DFT results

At the r2SCAN meta-GGA level, AuPbCl3 [Pm] shows an average nearest-neighbor distance at the 5-coordinate Au site of 3.114 angstrom. At the DFT (PBEsol) level, BaAu2SnS2Se2 [C2] shows an average nearest-neighbor distance at the 5-coordinate Au site of 2.773 angstrom.